When the As_N defect in ordered In0.125Al0.875N (space group Cm) (chemically ordered alloy, 2a site, 4 Al neighbors, mean bond length 1.94 Å) is calculated with G0W0@r²SCAN + r²SCAN relaxation energies (remark: the host's gap may be too narrow; not converged with the cell's size; not checked against measurements), the transition level above valence band (+1/0) is 1.27 eV. We ran RPBE on r²SCAN geometries on dissolved Al in Rh (space group Fm-3m) (remark: the same calculation in r2SCAN missed its lab check on differences between solutes) and found that its equilibrium activation energy of diffusion by vacancies, from its most stable site is 3.22 eV. When the band of the Si-H stretch of SiH bonded to three Si (8 modes per cell) on H-saturated Si(100)-2×1 (two H per dimer, one on each Si) (supercell cross-section 1.2 nm²) is calculated with rev-vdW-DF2, the mean length of the stretching bonds is 1.505 Å. When Al(Me-amd)I2* → AlI2* + Me-amd* on Al/Ni-terminated NiAl(110) (Me-amd: N,N'-dimethylacetamidinate) is calculated with r²SCAN+rVV10//rev-vdW-DF2 (remark: this method puts whole depositions too far uphill), the reaction energy (each species adsorbed separately) is 0.33 eV.